Simulation summary

We ran HISS on Ni on Mg's site in MgO (Fm-3m) (net spin 1 μB at charge +1 and 2 μB at charge 0) (remark: the carrier changes its orbital on the way; from an extrapolated curve; such barriers missed their lab check, and real ones can be far lower) and found that its classical capture barrier from the configuration-coordinate curves (hole capture at charge 0) is 0.01 eV.
When the product complex of the vapor-phase ligand exchange Cu(C5H7O2)2 + SiCl₄ → Cu(C5H7O2)Cl + SiCl₃OC(CH₃)(CHC(CH₃)(O)) (doublet; acac: acetylacetonate) is calculated with ωB97X-D3(BJ), the Si-O distance (bond that the reaction forms) is 1.70 Å and the Si-O Mayer bond order (bond that the reaction forms) is 1.74.
We ran r²SCAN + T-matrix and Boltzmann transport on B on In's site in bixbyite In2O3 (Ia-3) (C2-symmetric In site, charge +3, 1 unpaired electron, B relaxed off the site, no free-carrier scattering) (remark: this method missed its lab check on dopants that give free carriers; the defect's scattering is probably a little low; leaves out scattering by the defect's spin or reorientation) and found that its lattice thermal conductivity at 300 K (1e17 defects/cm³) is 13.4 W/(m K), its lattice thermal conductivity at 300 K (1e18 defects/cm³) is 13.4 W/(m K), its lattice thermal conductivity at 300 K (1e19 defects/cm³) is 12.7 W/(m K) and its lattice thermal conductivity at 300 K (1e20 defects/cm³) is 9.66 W/(m K).
We ran transition-state theory with Eckart tunneling on ωB97M-V//ωB97X-D3(BJ) on gas-phase ligand exchange between GaF₃ and SiCl₄ to form GaClF₂ and SiCl₃F (remark: not checked against measurements; overstated, as the saddle lies below the reactants) and found that its log10 of the reaction probability per collision (100 °C, high-pressure limit) is -3.3, its log10 of the reaction probability per collision (200 °C, high-pressure limit) is -3.6, its log10 of the reaction probability per collision (300 °C, high-pressure limit) is -3.8 and its log10 of the reaction probability per collision (400 °C, high-pressure limit) is -4.0.
When a Li-on-Ga substitution next to a Si-on-Ga substitution (Li_Ga–Si_Ga) in gallium nitride (charge 0, spin 1/2, about Cs symmetry, nucleus: Si with 4 N at 1.73 to 1.79 Å, part of the defect, 5.13 Å from the atom with the most spin) is calculated with r²SCAN on HSE06 geometries (remark: the isotropic part lacks core polarization), the isotropic ²⁹Si hyperfine coupling a is -0.11 MHz and the axial ²⁹Si hyperfine coupling b (A∥ = a + 2b) is -0.16 MHz.
We ran HSE06 ΔSCF on r²SCAN+rVV10 geometries on a surface O atom (bonded to Hf, and to Si of the adsorbate; accepting an H bond from O; 0.3 Å below the adsorbate-free surface's top heavy atom) beside the adsorbed product of the step O-H* + SiH3(NiPr2) → O-SiH3* + HNiPr2 on hydroxylated monoclinic HfO2(-111), with 2.3 terminal OH, 2.3 bridging OH and 2.3 H2O per nm² (coverage 0.76 per nm²) (remark: its lab check passed, but had no case like this; the product may have lower forms) and found that its core-level O 1s binding energy (from the vacuum level of the adsorbate-free surface, calibrated to one measured line) is 535.60 eV and its core-level O 1s binding-energy shift (relative to the substrate's own line) is 0.87 eV.
When an adsorbed W 5-mer on clean rutile-type TiO₂(110) (unreacted with the surface) is calculated with r²SCAN+rVV10 (remark: this method missed its lab check; the program warned about an electronic state; depends on the slab's thickness; the flat form isn't level), the energy of the heaped or upright form less the flat-lying form is -1.83 eV.
We ran rev-vdW-DF2 on *CH₃ decomposition to *CH₂ + *H over Rh(211) already covered by 7.5 CH₃/nm² (slab cell with a surface area of 1.07 nm²) (remark: not checked against measurements; an adsorbed state may be short-lived) and found that its reaction energy (each species adsorbed separately) is -0.25 eV.
When cleavage along a (111) plane doped with Bi at Ir sites in iridium (Fm-3m) (1 Bi per 4 primitive in-plane unit cells (planar density 3.91 × 10¹⁴ cm⁻²), electrically neutral cell, fracture plane between layers initially 2.22 Å apart) is calculated with RPBE on rescaled r²SCAN geometries (remark: not checked against measurements), the change in the rigid work of separation per Bi atom (from the pure crystal's) is -1.99 eV, the peak traction (in rigid separation, estimated at r2SCAN's peak opening) is 26.1 GPa and the relative change in the peak traction (from the pure crystal's, estimated at r2SCAN's peak opening) is -30.0 %.
We ran r²SCAN on r²SCAN+rVV10 geometries on a Sn atom (in C4H12N2Sn; bonded to 2 N, and to 2 O of the surface) of the adsorbed product of the step O-H* + O-Sn(NMe2)3* → (O)2Sn(NMe2)2* + HNMe2 (earlier: Sn(NMe2)4 binds at O-H and loses NMe2 as HNMe2) on hydroxylated rutile SnO₂(110) slab, 4.7 terminal OH and 4.7 μ-OH per nm² (surface coverage 0.78 nm⁻²) (remark: the product may have lower forms) and found that its Bader charge of Sn (ground state) is 2.21 e, its Bader charge of Sn (with the core hole, counting its charge) is 2.44 e and its adsorbate's gain of Bader electrons with the core hole (which overstates the charge transfer) is 0.36.
We ran PBEsol on rescaled r²SCAN geometries on brittle cleavage parallel to the (100) crystallographic plane of calcium fluoride (Fm-3m) (fluorite structure, the atoms of one plane divided between the two faces, both surfaces F-terminated) (remark: not checked against measurements; may depend on the slab's thickness) and found that its relaxed work of separation (both faces together, in the 1×1 cell) is 1.816 J/m².
When the band of the Si-Cl stretch of Cl bonded to Si (one mode per cell) at the reacting site before the step Cl* + H* → HCl(g) (at neighbouring atoms of two dimers in one row (Si-Cl and Si-H)) on otherwise clean Si0.75Ge0.25(001)-2×1 (2.4 nm² per periodic cell) is calculated with PBEsol, the mean length of the stretching bonds is 2.096 Å.